Computed values

MoCl5(g) + (11/3) SiH3CH3(g) ⟶ MoSi2(s) + (5/3) SiCl3CH3(g) + (9/2) H2(g) + 2 CH4(g)
functional: ωB97M(2) with measured sublimation enthalpies and rev-vdW-DF2's formation energy of the solid
remark: the same calculation in ωB97M-V missed its lab check
enthalpy change of the reaction at 298 K: -7.20 eV

a-GaZnO (Ga:Zn = 1:2), O atom (of those within 4 Å) whose 1s level changes most at an O vacancy (charge 0)
functional: LAK with a full core hole on r2SCAN geometries
remark: such values missed their lab check; a learned potential made the glass; some sites include a lasting rearrangement of the glass
mean O K-edge absorption onset over 28 sites (cross-section threshold 0.25 Mb, 1 eV broadening, calibrated to the measured ZnO peak): 532.00 eV
minimum O K-edge absorption onset over 28 sites (cross-section threshold 0.25 Mb, 1 eV broadening, calibrated to the measured ZnO peak): 531.07 eV
photon energy at which the O K-edge absorption cross-section rises to 0.25 Mb (highest of 28 sites, 1 eV broadening, calibrated on the experimental ZnO peak): 533.29 eV
1σ(E_onset) for O K-edge absorption over 28 sites: 0.50 eV
O K-edge XANES onset at 0.25 Mb (mean of the 6 sites with 2 Ga and 1 Zn nearest neighbours, broadened by 1 eV, energy scale aligned to the measured ZnO peak): 532.38 eV
O K-edge XANES onset at 0.25 Mb (mean of the 5 sites with 1 Ga and 2 Zn nearest neighbours, broadened by 1 eV, energy scale aligned to the measured ZnO peak): 532.00 eV

clean Si(001)-2×1, reaction GeH3SiH3(g) → GeH2SiH3* + H* (dissociative adsorption) at facing atoms of two dimer rows (bare Si and bare Si), 2.36 nm² cell
functional: r2SCAN+rVV10
remark: a state with two lone dangling bonds may have a lower, spin-polarized form; its k-points omit Γ, so the gap may be too wide
calculated thin-slab band gap including surface states with the products adsorbed: 0.60 eV

a free-standing (010) film of 10 cation layers cut from θ (C2/m) Al2O3, indexed on a 11.8 × 2.9 × 5.6 Å cell, bare
functional: r2SCAN+rVV10
remark: not checked against measurements; the k-mesh can miss a band edge
bulk-referenced electron affinity (average of the two surfaces): 2.94 eV

B-Nb2O5, F at an interstitial site, atoms exchanged with reservoirs of the pure elements
functional: rev-vdW-DF2 with HSE06 band edges
remark: a lower state may be missing; not checked against measurements
defect formation energy E^f for a mid-gap Fermi level: -0.18 eV
energetically most favorable charge state, Fermi level halfway between VBM and CBM: -1 e

reaction Al(CH3CH(CH2)CH3)(acac)* → Al(acac)* + CH3CH(CH2)CH3* on Al/Cu-terminated θ-CuAl2(101), acac: acetylacetonate
functional: r2SCAN+rVV10//rev-vdW-DF2
remark: this method puts whole depositions too far uphill
reaction energy with each species adsorbed separately: 0.55 eV

clean (0001) surface of cobalt, Cl atom (in Cl3OW; bonded to W, and to 2 Co of the surface) of reacted WOCl4 (split into Cl3OW (on Co) and Cl (on Co)), at a coverage of 1.19/nm²
functional: r2SCAN ΔSCF on r2SCAN+rVV10 geometries
remark: not checked against measurements; other products may be lower
Cl 2p3/2 binding energy shift relative to Cl bonded to W in gas-phase WOCl4 (work function of the adsorbate-free surface added): -2.18 eV
Cl 2p3/2 BE shift, initial-state part (adsorbate-free surface WF added, reference: Cl bonded to W in gas-phase WOCl4): 0.38 eV
electronic relaxation part of the work-function-corrected chlorine 2p3/2 XPS shift vs. Cl attached to W in WOCl4 vapour (Φ of the adsorbate-free surface added): -2.56 eV

As dangling-bond centre with one As, one Ga and one In neighbour near the interface of Al2O3 and As-terminated In0.5Ga0.5As(001), 1.3 Å into the In0.5Ga0.5As from interface 1, the upper As-terminated (001) face of In0.5Ga0.5As against Al2O3, total charge 0, reaction: As-H → bare As + H on a nearby anion
functional: r2SCAN + harmonic transition-state theory
remark: one path at one site in one model; the products have a lower arrangement; only H's modes are counted; no tunnelling; not checked against measurements
reverse H/D kinetic isotope effect at 125 °C: 4.2
reverse H/D kinetic isotope effect at 400 °C: 2.4

a-SiO2 with one OH per six Si and one extra Ni atom, charge state q = +1, arithmetic mean over cells
functional: DFT (r2SCAN)
remark: the glass is a bond-switching model
Q_Bader(Ni) at the saddle point of the migration path: 0.76 e
saddle-point net spin moment for migration: 1 Bohr magnetons
closest-atom distance from Ni in the transition-state configuration for migration: 2.02 angstrom
elastic strain energy of the glass network at the migration transition state: 0.74 eV

zinc-blende GaP [F-43m], Ni on Ga's site, in its lowest form at each charge
functional: DD-r2SCAN
remark: not checked against measurements
(-1/-2) charge transition level above the VBM: 1.71 eV
pressure derivative of the (-1/-2) level position above the valence-band maximum: -10 meV/GPa
d(EC − ET)/dp, -1/-2 level: -8 meV/GPa
experiment: GaP (F-43m): defect level above the valence band = 1.55 eV (for Ni, double acceptor (2-/-), substitutional on cation site)

gaseous InMe2Et, name: ethyldimethylindium
functional: G0W0@ωB97X-D3(BJ)//ωB97X-D3(BJ)
remark: not checked against measurements
binding energy of occupied level 2, counted from the highest, with levels of like energy grouped: 9.2 eV
binding energy of occupied level 3, counted from the highest, with levels of like energy grouped: 12.4 eV
binding energy of occupied level 4, counted from the highest, with levels of like energy grouped: 12.8 eV
binding energy of occupied level 5, counted from the highest, with levels of like energy grouped: 13.6 eV
binding energy of occupied level 6, counted from the highest, with levels of like energy grouped: 14.5 eV
binding energy of occupied level 7, counted from the highest, with levels of like energy grouped: 14.9 eV

hydroxylated anatase TiO2(001), with 4.7 terminal OH per nm², Ti atom (in Br2HOTi; bonded to O and 2 Br, and to 2 O of the surface) of the adsorbed product of the step O-TiBr3* + H2O → O-TiBr2(OH)* + HBr (earlier: TiBr4 binds at O-H and loses Br as HBr), coverage 0.78 per nm²
functional: r2SCAN+rVV10
remark: the real surface's full reconstruction is left out; the product may have lower forms
d(Ti–O): 2.03 angstrom
d(Ti–Br): 2.36 angstrom
shortest Ti–O bond length to the surface: 1.80 angstrom
max. Ti-O bond length (adsorbate-substrate): 1.97 angstrom
height z (z = 0 at the top heavy atom of the adsorbate-free surface): 0.8 angstrom

InN(000-1):H, reaction AlCl3(g) + H* → AlCl2* + HCl(g) (exchange with a surface group; the molecule's Cl atom bonds to the surface group's H atom, and the rest of the molecule stays on the surface) at a surface N atom, 3/4 ML H, 1.30 nm² supercell
functional: transition-state theory on HSE06-D3(BJ)//r2SCAN+rVV10
remark: not checked against measurements; the products lie above the transition state
log₁₀ of the first-order rate constant for reaction from the adsorbed state, in s⁻¹, at 400 °C: -8.4
log₁₀ of the first-order rate constant for reaction from the adsorbed state, in s⁻¹, at 550 °C: -4.3
log₁₀ of the first-order rate constant for reaction from the adsorbed state, in s⁻¹, at 700 °C: -1.4

reaction Ir(EtCp)(chd)* → Ir(chd)* + (EtCp)* on Ir(111) precovered with 7.4 O per nm², 1.61 nm² cell, chd: 1,3-cyclohexadiene
functional: harmonic transition-state theory on r2SCAN+rVV10//rev-vdW-DF2
remark: the same calculation in rev-vdW-DF2 missed its lab check on clean surfaces' barriers; any barrier to entering the layer is left out; only an estimate, as no saddle converged; may be too fast, as any rise to the separated fragments isn't counted
log10 of the reactive sticking coefficient at 300 °C, neglecting site blocking by the layer: -0.1

RuSi [Pm-3m, cubic], sheared along [-1-11] on (112), cell otherwise free to relax
functional: DFT (PBEsol)
remark: past the first instability in r2SCAN
τ_true(γ = 17.5%): 18.4 GPa
τ_true(γ = 19.2%): 18.5 GPa
τ_true(γ = 21%): 18.3 GPa
τ_true(γ = 24.5%): 17.8 GPa

zinc-blende InP [F-43m], Be on In's site next to S on P's site, charge 0, C3v symmetry, local vibrational mode: the highest of 6, 2-fold degenerate
functional: DFT (r2SCAN)
harmonic vibrational wavenumber: 472 cm⁻¹
harmonic wavenumber for a supercell of 64 lattice sites with single-k-point sampling: 480 cm⁻¹

reaction NiCp2* → Ni(cyclo[CCHCHCHCH])(Cp)* + H* on Ni/Si-terminated NiSi(111) precovered with 5.2 Cl per nm², in-plane cell area 1.54 nm²
functional: optB88-vdW//rev-vdW-DF2
remark: the same calculation in rev-vdW-DF2 missed its lab check on clean surfaces' barriers; the layer rearranges into a higher form than its reference, and a lower one may exist; the search may have missed a lower arrangement of the layer
forward barrier Ea,fwd, referenced to the adsorbed reactant: 1.11 eV
TS energy shift, covered minus clean surface, gas-referenced: 0.73 eV

1.4×10²¹ cm⁻³ Be-doped GaAlAs2 (P-4m2 host, Al-site dopant fraction 12.5%), periodically doped ordered alloy, neutral dopants in the -42m-symmetric configuration, cell held at the pristine r2SCAN size and shape
functional: DFT (r2SCAN)
remark: not checked against measurements
average Be nearest-neighbor distance: 2.304 angstrom
Be off-centering distance: 0.00 angstrom
average first-nearest-neighbor (1NN) distance at the host site prior to substitution: 2.454 angstrom

bare Mo(110) slab, one impact of a neutral 75 eV Ar atom, incidence: normal, impact parameters: 0.87 Å (first-layer Mo) and 0.84 Å (Mo, 2.1 Å deep), slab temperature: 0 K, depth origin: topmost host atom, positive downward
functional: r2SCAN molecular dynamics
remark: one trajectory, not a mean
instantaneous separation r between the projectile and its nearest neighbour at 0.7 fs: 4.21 angstrom
instantaneous separation r between the projectile and its nearest neighbour at 4.1 fs: 3.58 angstrom
instantaneous separation r between the projectile and its nearest neighbour at 7.5 fs: 2.95 angstrom
instantaneous separation r between the projectile and its nearest neighbour at 10.9 fs: 2.34 angstrom
instantaneous separation r between the projectile and its nearest neighbour at 14.4 fs: 1.76 angstrom
instantaneous separation r between the projectile and its nearest neighbour at 18.4 fs: 1.36 angstrom

WZ AlN(0001) between (0001)-oriented ruthenium plates with no voltage across them, 8 cation planes thick, hcp Ru strained to fit the film, abrupt single-domain model, with 1/3 N removed for each outermost cation at its top interface, polarized toward the top interface, at the interface that the polarization points away from
functional: r2SCAN+rVV10
remark: not checked against measurements
areal number density of film N to electrode Ru contacts: 12.0 per nm²
minimum N(film)–Ru(electrode) interatomic distance d_min: 2.21 angstrom
mean contact distance d(N_film–Ru_electrode): 2.22 angstrom
areal number density of film Al to electrode Ru contacts: 16.0 per nm²
minimum Al(film)–Ru(electrode) interatomic distance d_min: 2.80 angstrom
mean contact distance d(Al_film–Ru_electrode): 2.91 angstrom

amorphous HfO2 with 6.7 F per nm², surface F atom (bonded to Hf; accepting an H bond from N; 1.7 Å below the adsorbate-free surface's top heavy atom) beside intact adsorbed HNMe2, coverage 0.84 per nm²
functional: HSE06 ΔSCF on r2SCAN+rVV10 geometries
remark: its lab check passed, but had no case like this; one small patch, and a learned potential made the glass; the surface is metastable, as it has a lower form; a bond of the surface opens
binding energy Eb of the fluorine 1s level with respect to the vacuum level of the surface without adsorbates (calibrated to one measured line): 690.41 eV

antipolar orthorhombic Pbca HfO2 with cation fractions of 3.12% scandium and 3.12% phosphorus, fully relaxed Hf30ScPO64 supercell, one special quasi-random structure
functional: DFT (r2SCAN)
remark: not checked against measurements
ΔE relative to the polar Pca2_1 phase: -2.5 meV per formula unit

GaN, substitutional As impurity at the N site next to a native N interstitial, total spin moment of 0 μB in the +1 charge state and 1 μB in the 0 charge state, with a metastable structure in the +1 charge state
functional: hybrid DFT (HSE06)
remark: the pair isn't bound at some charges
configuration coordinate displacement ΔQ for the +1/0 transition: 1.20 amu^½ Å
maximum displacement of any atom between the q = +1 and q = 0 geometries: 0.06 angstrom

reaction SiO* → O* + Si* on Si-terminated Mo3Si(110) precovered with 17.7 Si per nm², in-plane cell area 1.35 nm²
functional: harmonic transition-state theory on r2SCAN+rVV10//rev-vdW-DF2
remark: the same calculation in rev-vdW-DF2 missed its lab check on clean surfaces' barriers; the barrier may be too high, as the path starts above the reactants' lowest state; the search may have missed a lower arrangement of the layer
reactive sticking coefficient at 300 °C (log10): 0.0